Simulation summary

We ran HSE06 on trigonal BaSr2Ca4 (space group P3m1, trigonal) and found that its density of states within about 0.4 eV of the Fermi level is 1.035 states/eV per atom. When substitutional Ga on the Au site (site 3 of 3) in orthorhombic Pd2Au5Zn (space group Pbam, orthorhombic) (1 in every 20 substituted) is calculated with r²SCAN+rVV10, the density of states within about 0.4 eV of the Fermi level is 0.241 states/eV per atom. When substitutional Pb on the Bi site in tetragonal AgBiSTe (space group P4/nmm, tetragonal) (1 in every 8 substituted) is calculated with PBEsol, the density of states within about 0.4 eV of the Fermi level is 0.371 states/eV per atom. When a substitutional Hf dopant (site 1 of 2) in 4H-elemental silver (space group P63/mmc, hexagonal) (1 in every 36 substituted) is calculated with r2SCAN, the density of states within about 0.4 eV of the Fermi level is 0.300 states/eV per atom. When substitutional Bi on the Te site (site 3 of 4) in orthorhombic TiMo3Te8 (space group Pmm2, orthorhombic) (1 in every 16 substituted) is calculated with r²SCAN+rVV10, the density of states within about 0.4 eV of the Fermi level is 0.388 states/eV per atom. We ran PBEsol on Pb substituting for In (site 2 of 2) in Sc9In3N2 (space group P-3m1) (1 in 6) and found that its density of states within about 0.4 eV of the Fermi level is 0.813 states/eV per atom. When substitutional Cd on the Bi site (5-fold site) in orthorhombic Ba2SrPd4Bi3 (space group C222, orthorhombic) (1 in every 9 substituted) is calculated with HSE06, the density of states within about 0.4 eV of the Fermi level is 0.315 states/eV per atom. When substitutional Sc on the Al site in D03-ordered triiron aluminide (1 in every 8 substituted) is calculated with PBEsol, the density of states within about 0.4 eV of the Fermi level is 1.026 states/eV per atom, the spin polarisation near the Fermi level is -20.30 %, the net spin moment of the cell is 46.03 μB and the largest spin moment on one atom is 2.344 μB. We ran HSE06 on substitutional Ga on the Al site (11-fold site) in tetragonal MgPtAl5 (space group P4/mmm, tetragonal) (1 in every 20 substituted) and found that its density of states within about 0.4 eV of the Fermi level is 0.281 states/eV per atom. When orthorhombic Y3PAs2 (space group Immm, orthorhombic) is calculated with PBEsol, the density of states within about 0.4 eV of the Fermi level is 0.132 states/eV per atom. We ran r2SCAN on Ba substituting for Ca in Sr3Ca2Sb3 (space group P63/mcm) (1 in 8) and found that its density of states within about 0.4 eV of the Fermi level is 0.284 states/eV per atom. We ran GAM on rhombohedral SrMoF6 (space group R-3, rhombohedral) (remark: doubtful: the average over energy may be far from the value at the Fermi level itself, and can even change the other way) and found that its density of states within about 0.4 eV of the Fermi level is 0.517 states/eV per atom. We ran r2SCAN on hexagonal Ti4AgC3 (space group P63/mmc, hexagonal) and found that its density of states within about 0.4 eV of the Fermi level is 0.431 states/eV per atom. When VNiSi (space group Pnma) is calculated with r2SCAN, the density of states within about 0.4 eV of the Fermi level is 0.724 states/eV per atom. We ran MS-B86bl on tetragonal CaAu4Cd2 (space group I4/mmm, tetragonal) and found that its density of states within about 0.4 eV of the Fermi level is 0.302 states/eV per atom. When substitutional Cd on the Zn site in hexagonal SrMgZn (space group P-6m2, hexagonal) (1 in every 12 substituted) is calculated with r²SCAN+D3(BJ), the density of states within about 0.4 eV of the Fermi level is 0.709 states/eV per atom. We ran PBEsol on orthorhombic TaTe2Se2 (space group Pma2, orthorhombic) and found that its density of states within about 0.4 eV of the Fermi level is 0.311 states/eV per atom and its energy of mixing from TaTe4 and TaSe4 in the P4/mcc structure is -5.805 meV/atom. When substitutional Sn on the vanadium site in tetragonal Ti3VC2N2 (space group P4/mmm, tetragonal) (1 in every 4 substituted) is calculated with PBEsol, the density of states within about 0.4 eV of the Fermi level is 0.395 states/eV per atom. We ran LDA on a neutral Ge-on-Te antisite (next to 2 Ag, 1 Ge and 3 Sn) in Ag2Sn3GeTe6 (space group P-1) (36-atom cell) and found that its density of states within about 0.4 eV of the Fermi level is 0.391 states/eV per atom. When tetragonal CaRu2P2 (space group I4/mmm, tetragonal) is calculated with r2SCAN, the density of states within about 0.4 eV of the Fermi level is 0.282 states/eV per atom. We ran PBEsol on tetragonal Ta2Ti5WMo4 (space group I4/mmm, tetragonal) and found that its density of states within about 0.4 eV of the Fermi level is 1.354 states/eV per atom, its shear modulus (Hill average) is 47.26 GPa, its Young's modulus (Hill average) is 130.9 GPa, its highest zone-centre vibration of the computed cell is 254.3 cm⁻¹, its Poisson's ratio (Hill average) is 0.386 and its longitudinal speed of sound in a polycrystal is 4.992 km/s. We ran OFR2 on neutral Te on the W site (next to 6 Se) in trigonal TaWSe3Te (space group P3m1, trigonal) (36-atom simulation cell) (remark: doubtful: the cells may differ in a second way, such as a distortion that only some of them made, so their differences needn't come from the stated change) and found that its density of states within about 0.4 eV of the Fermi level is 0.428 states/eV per atom. We ran HSE06 on substitutional Sn on the In site in tetragonal Pd5InSe (space group P4/mmm, tetragonal) (1 in every 4 substituted) and found that its density of states within about 0.4 eV of the Fermi level is 0.360 states/eV per atom. We ran r²SCAN+rVV10 on cubic Co15ReFe16 (space group Fm-3m, cubic) and found that its density of states within about 0.4 eV of the Fermi level is 0.472 states/eV per atom, its spin polarisation near the Fermi level is -37.10 % and its largest spin moment on one atom is 3.120 μB. We ran r²SCAN+rVV10 on tetragonal AgCr4MnSe8 (space group I-4m2, tetragonal) and found that its density of states within about 0.4 eV of the Fermi level is 0.263 states/eV per atom, its spin polarisation near the Fermi level is 68.14 % and its largest spin moment on one atom is 4.295 μB. We ran r2SCAN on substitutional Ag on the Mg site in tetragonal MgSc2Au (space group P4/mmm, tetragonal) (1 in every 8 substituted) and found that its density of states within about 0.4 eV of the Fermi level is 0.609 states/eV per atom. We ran PBEsol+SOC on tetragonal La2RhIn8 (space group P4/mmm, tetragonal) (remark: doubtful: the average over energy may be far from the value at the Fermi level itself, and can even change the other way) and found that its density of states within about 0.4 eV of the Fermi level is 0.420 states/eV per atom. When triclinic Cr5NiS8 (space group P-1, triclinic) is calculated with vdW-DF-cx (remark: not the ground state), the density of states within about 0.4 eV of the Fermi level is 0.556 states/eV per atom, the spin polarisation near the Fermi level is 24.72 % and the largest spin moment on one atom is 2.497 μB. We ran r²SCAN+rVV10 on In substituting for Ir in IrCo5Ni (space group I4mm) (1 in 5) and found that its density of states within about 0.4 eV of the Fermi level is 0.893 states/eV per atom, its spin polarisation near the Fermi level is -57.22 % and its largest spin moment on one atom is 2.020 μB. We ran GAM on trigonal Ta2Nb2W7Mo (space group P3m1, trigonal) and found that its density of states within about 0.4 eV of the Fermi level is 0.536 states/eV per atom. We ran optB88-vdW on A15 Mo3Sn (space group Pm-3n, cubic) and found that its density of states within about 0.4 eV of the Fermi level is 0.584 states/eV per atom. When substitutional Bi on the Nb site (site 1 of 2) in hexagonal HfNbN2 (space group P-6m2, hexagonal) (1 in every 12 substituted) is calculated with MS0, the density of states within about 0.4 eV of the Fermi level is 0.286 states/eV per atom.